Calculations on CsRbK₂Pt₂Te₄ (No. 5) (+1% biaxial strain in the (010) plane) with DD-r2SCANH+SOC yield a calculated E_gap of 1.93 eV.
Calculations on Ti₃MoRu₃Co (No. 99) (+1% biaxial strain in the (100) plane) with DFT-HSE06 yield a magnetic moment per atom of 0.30 μ_B/atom.